Crystal; Space group; System; Method; Remark; Theoretical band gap E_g [eV]
Ni5Co5Cu; Cm; -; PBEsol; -; 0.00
V9Te7Se; P1; -; HSE06; -; 0.00
TiPtO4(110) surface; I4_1md; 13.8-Å-thick slab; HSE06; -; 1.88
ordered InTe0.5Se0.5; P2/m; -; HSE06+D3(BJ); -; 0.91
PtSnSe; Pca2_1; -; HSE06; -; 0.67
Zr2ZnIn; I4/mmm; (100) surface, 4.3 Å film; r²SCAN; -; 0.00
PrGeSi; Imma; -; r²SCAN; doubtful: it relaxed to a cell whose proportions differ from the given one's by over 8%; 0.00
ordered Mg0.2Cd0.8S0.6Se0.4; Cm; -; HSE06; -; 1.94
PtPS(001) surface; P2_13; 11.6-Å-thick slab; HSE06; -; 0.41
ScAlCl6; R3; sheet, 2 layers thick; HSE06; -; 5.36
CaTi2In3Ga; Fmm2; -; PBEsol; -; 0.00
InGaTe3; P21/c; (001) surface, 11.0 Å film; HSEsol+SOC; -; 1.30
CaB4; Pnma; -; HSEsol; -; 0.23
TaNi2Cu; Pmmn; -; r²SCAN; -; 0.00
Ag3InGa2Se6; C2/m; -; HSE06; -; 0.00
Cd3O2S; Cc; -; HSE06; -; 1.15